Calculated properties

r²SCAN+rVV10 run on FrNaCl2 in P4/nmm finished: energy spacing of the two uppermost valence bands = 0.00 eV
hybrid DFT (HSE06) run on cubic IrEuRbH6 in F-43m finished: calculated energy gap = 2.7 eV